DFT results

We ran HSE06 on tellurium at the tungsten position in orthorhombic tungstia [Pbcn] (1/8 substitution) and found that its average bond length at the dopant site (6 nearest neighbors) is 1.905 Å. We ran r²SCAN on strontium at the molybdenum position in majindeite (Mg2Mo3O8) (1/6 substitution) and found that its average bond length at the dopant site (6 nearest neighbors) is 2.311 Å. We ran r²SCAN on O substituting for C in Mo2Ga2C [P63/mmc] (25% O) (remark: doubtful: the cells may differ in a second way, such as a distortion that only some of them made, so their differences needn't come from the stated change) and found that its average bond length at the dopant site (6 nearest neighbors) is 2.402 Å and its atomic volume change ΔΩ/Ω_0 is -0.458 %. We ran r²SCAN on F substituting for C in HfZrCS [P-6m2] (1 in 8) (remark: doubtful: a label or description may not fit the structure that was computed) and found that its average bond length at the dopant site (6 nearest neighbors) is 2.457 Å.